Simulation summary

Formula & Symmetry & Case & Functional & Remark & Result \\
\hline
AuIr2Zn3 (110) surface & P4/mmm & 4.4 Å slab & r2SCAN+SOC & - & work function 4.78 eV \\
Ca3Cl6Hg3O6PbSn2 & Cm & - & MACE-MPA-0 (machine-learned potential) & - & energy of formation -1.64 eV per atom \\
Co3Ni2 (10-11) surface & R-3m & 8.5 Å slab & r2SCAN & - & surface energy 2.63 J/m² \\
BNb2Ru6 & Fm-3m & point defect Ti(Nb), 1-in-8 replacement & r2SCAN & doubtful: the average over energy may be far from the value at the Fermi level itself, and can even change the other way & density of states within about 0.4 eV of the Fermi level 0.702 states/eV per atom \\
Au2Ca2PSb & P3m1 & point defect v(Ca)[0] (site 1 of 2), calculated in a cell of 24 atoms & r2SCAN & - & mean outward shift of the defect site's first shell of neighbours 0.042 Å; largest shift of a host atom 0.761 Å \\
HgPb2S5Sn2 (010) surface & Cm & 8.3 Å slab & HSE06 & - & mean distance to the nearest neighbour 2.555 Å; distance between the film's outermost nuclei 7.286 Å; shortest distance between two atoms 2.354 Å \\
CaNiP2Pd & - & slab cut parallel to the (100) plane, roughly 8 angstroms thick & WC & - & work function 3.67 eV \\
RuCuZn2 & R-3m & - & HSEsol & doubtful & density of states within about 0.2 eV of the Fermi level 0.308 states/eV per atom \\
Zn2SiF8 & C2/m & (001) surface, 8.5 Å film & HSE06 & - & mean distance to the nearest neighbour 1.783 Å; distance between the film's outermost nuclei 6.758 Å; shortest distance between two atoms 1.684 Å \\
MoV3W3 & P-1 & point defect Ti(Mo), 1-in-4 replacement & HSE06 & doubtful: it includes the strain energy of another functional's geometry & substitution energy 0.61 eV \\
Hf3Rh2In3 & P31m & Ga substituting for In, 1 in 18 & PBEsol & - & substitution energy -0.19 eV \\
CrW & - & slab cut parallel to the (001) plane, approximately 13 Å thick, {110} in cubic notation, with manganese replacing the outermost chromium & PBEsol & doubtful & largest spin moment on one atom 0.321 μB \\